When ordered Mg<sub>0.5</sub>Zn<sub>0.5</sub>InF<sub>3</sub> (#225) is calculated with DFT-HSE06, the CBM effective mass is 0.43 mₑ. We ran optB88-vdW on AgAl<sub>2</sub>AsSe<sub>2</sub> (#119) and found that its CBM effective mass is 0.12 mₑ. When YScAlN<sub>3</sub> (#156) is calculated with AM05 (remark: doubtful: the gap is so narrow that the bands may be inverted), the CBM effective mass is 0.27 mₑ. We ran r²SCAN+D3(BJ) on CdAl<sub>4</sub>As<sub>4</sub>Se (#160) and found that its CBM effective mass is 0.34 mₑ. When ordered Cd<sub>0.25</sub>Hg<sub>0.25</sub>Zn<sub>0.5</sub>S (#82) is calculated with DFT-r2SCAN, the CBM effective mass is 0.15 mₑ. We ran DFT-r2SCAN on SrAg<sub>2</sub>SiSTe<sub>3</sub> (#8) (remark: doubtful: two programs disagree under PBEsol) and found that its CBM effective mass is 0.52 mₑ. When Tl<sub>2</sub>SnCd<sub>2</sub>Te<sub>4</sub> (#12) is calculated with DFT-r2SCAN (remark: doubtful), the CBM effective mass is 0.18 mₑ. We ran DFT-r2SCAN on Na<sub>2</sub>TlPS<sub>4</sub> (#121) and found that its CBM effective mass is 1.38 mₑ. When ZrSn<sub>3</sub>S<sub>8</sub> (#166) is calculated with r²SCAN+rVV10, the CBM effective mass is 0.44 mₑ. When K<sub>5</sub>AuI<sub>4</sub> (#12) is calculated with DFT-PBEsol, the CBM effective mass is 0.92 mₑ. When Pb<sub>2</sub>CdS<sub>2</sub>Se (#156) is calculated with DFT-HSE06 (remark: doubtful), the CBM effective mass is 0.18 mₑ. When PbZn3Se2Te2 (R3m) is calculated with r²SCAN+rVV10, the CBM effective mass is 0.51 mₑ. When rocksalt CsF (#225) (uniaxial strain ∥ [001]: -0.8%) is calculated with rSCAN, the CBM effective mass is 0.41 mₑ. When ordered LaTe<sub>0.25</sub>Se<sub>0.75</sub>At (#8) is calculated with r²SCAN+D4, the CBM effective mass is 1.80 mₑ. We ran r²SCAN+rVV10 on Ba<sub>2</sub>SnO<sub>4</sub> (#55) and found that its CBM effective mass is 0.40 mₑ. We ran DFT (LDA) on CsAgH<sub>2</sub>I<sub>4</sub> (#97) and found that its CBM effective mass is 0.17 mₑ. When Al<sub>3</sub>BN<sub>2</sub>P<sub>2</sub> (#115) is calculated with DFT-r2SCAN (remark: doubtful), the CBM effective mass is 0.37 mₑ. We ran MVS on MgHg2Te3 (Cmc21) and found that its CBM effective mass is 0.16 mₑ. We ran DFT-r2SCAN on ZnTa<sub>2</sub>O<sub>6</sub> (#44) (remark: doubtful) and found that its CBM effective mass is 0.80 mₑ. We ran DFT-r2SCAN on Li<sub>2</sub>BaAsP (#107) and found that its CBM effective mass is 0.41 mₑ. When ordered CsMg<sub>0.5</sub>Cd<sub>0.5</sub>Br<sub>3</sub> (#225) is calculated with DFT-PBEsol, the CBM effective mass is 0.21 mₑ. We ran DFT-r2SCAN on NaAg3ZrSe4 (P-43m) and found that its CBM effective mass is 0.30 mₑ. We ran DFT-PBEsol on CuGeF<sub>6</sub> (#2) (remark: doubtful) and found that its CBM effective mass is 5.44 mₑ. When BaZrAs2O8 (P-3) is calculated with DFT-r2SCAN, the CBM effective mass is 1.44 mₑ.